First-principles data

WMo2O6(111) surface in P42/mnm, #136 by r2SCAN+U -> specific surface energy 1.51 J/m²
Cu2GeSeS2 in Imm2 by HSE06 -> calculated band gap Eg 0.69 eV
Fe53Ni in R32, #155 by r2SCAN -> compression modulus 164 GPa
MgO in Fm-3m, interstitial H by derived from HSE06, and from the study of a defect (r2SCAN, against HSE06's band edges) -> E_form(H⁺) at the H donor level 4.23 eV
half-Heusler HfRuSb(110) surface by r2SCAN -> work function φ 4.06 eV
AgZnInTe3 in C2221, #20 by r2SCAN -> formation energy from the elements -0.43 eV/atom
Zr2Be2In in P-3m1, #164 by r2SCAN -> cell volume per atom 18.3 Å3/atom
MgFeGaO4 in Imma, #74 by a learned potential, on slabs that it relaxed and DFT didn't -> average surface energy of the equilibrium crystal shape from slabs relaxed with a machine-learned potential rather than DFT 1.595 J/m², relative area of the predominant {hkl} family on the equilibrium crystal shape (ECS), from MLIP-optimized slabs without DFT reoptimization 30 %, equilibrium morphology flatness from MLFF-optimised slabs without DFT re-optimisation 1, equilibrium crystal shape (ECS) elongation from MLFF-relaxed slabs without DFT relaxation 1, sphericity of the equilibrium crystal shape from slabs relaxed with a machine-learning potential rather than DFT 0.94